Computed values

Crystal & Symmetry & System & Method & Result \\
\hline
ScLi$_2$NaBr$_6$ & No. 5 & - & TASK & theoretical excess of the least direct gap over the band gap in TASK 0.07 eV \\
Na4SeO5 & P-1 & - & r2SCAN & density 3.45 g/cm³; energy above competing phases -20 meV/atom; cohesive energy 3.59 eV/atom \\
InPt$_2$S$_3$ & No. 164 & - & HSE06 & theoretical band gap 0.0 eV \\
TbPdGa2 & Cmcm & (021) surface & r2SCAN & work function 3.5 eV \\